Simulation summary

r2SCAN run on Na2CeSbS4 [P2/m] finished: magnetization M = 0.00 μB per atom
r2SCAN run on Pt8SiB2 [#12] finished: L* (CIELAB colour) = 81, a* = -2, CIE b* = 2, C* value in CIELAB color space = 3
r2SCAN run on Ti6Ni5Ga [P-1] finished: number of electrons in occupied 4p states per Ga atom = 2.8, Ga 4p-band center vs. EF (occupied states) = -3.04 eV
r2SCAN+rVV10 run on CuRhTe4 [#10] finished: elastic tensor component C44 = 27.5 GPa, elastic tensor component C55 = 26.3 GPa, elastic tensor component C66 = 29.2 GPa, elastic tensor component C15 = -4.1 GPa, elastic tensor component C25 = 11.9 GPa, elastic tensor component C35 = -5.5 GPa
r2SCAN shifted to the HSE06 gap run on CsPaN2 [R-3m] finished: n(0) = 2.45, clamped-ion dielectric permittivity ε(∞) = 6.00, real refractive index (589 nm) = 2.60, optical birefringence (λ → ∞) = 0.238, birefringence (λ = 589 nm) = 0.273, optical absorption edge at 1 μm⁻¹ (direct transitions only) = 2.80 eV
r2SCAN+rVV10 run on InGeAsS [#156] finished: me* = 0.23 m₀
r2SCAN run on Ni2IrSb [#123] finished: first-neighbor distance r(Ni–Ir) = 2.67 angstrom, first-neighbor distance r(Ni–Sb) = 2.67 angstrom
r2SCAN+U shifted to the HSE06 gap run on Rb3Ba2UO6 [#12] finished: optical absorption edge at 1 μm⁻¹ (direct transitions only) = 3.81 eV, computed onset–gap separation (E_onset − E_gap) = 0.57 eV, optical absorption edge at 10 μm⁻¹ (direct transitions only) = 5.31 eV, absorption coefficient at 589 nm from direct transitions = 0.00 per μm, theoretical maximum power conversion efficiency of a 0.5 μm thick solar cell from direct absorption = 0.5 %
r2SCAN run on In2HfF6 [#164] finished: elastic tensor component C11 = 28.5 GPa, elastic tensor component C12 = 8.3 GPa, elastic tensor component C13 = 7.2 GPa, elastic tensor component C33 = 13.3 GPa, elastic tensor component C44 = 10.8 GPa, elastic tensor component C14 = 2.7 GPa
r2SCAN+rVV10 run on Rb2KGaSb2 [#72] finished: average volume per atom = 38.4 Å^3/atom
r2SCAN run on La3Pd2In9 [#71] finished: imaginary part of the interband dielectric function at 3 eV = 14, imaginary part of the interband dielectric function at 5 eV = 7.5
r2SCAN run on La4PdSn [#11] finished: number of electrons in occupied 5d states per La atom = 2.2, La 5d-band center vs. EF (occupied states) = -1.45 eV, number of electrons in occupied 4f states per La atom = 0.1, La 4f-band center vs. EF (occupied states) = -1.28 eV, number of electrons in occupied 4d states per Pd atom = 9.2, Pd 4d-band center vs. EF (occupied states) = -3.32 eV